## tetragonal Ag₄Se (space group I4/m)
DFT (r2SCAN) results
mean Bader charge on silver atoms: 0.14 e
mean Bader charge on selenium atoms: -0.54 e

## CrCl2 (space group P21/c)
r2SCAN+U results
me* (2° from [100]): 1.3 m_e
me*[010]: 7.8 m_e
me* (2° from c*): 9.4 m_e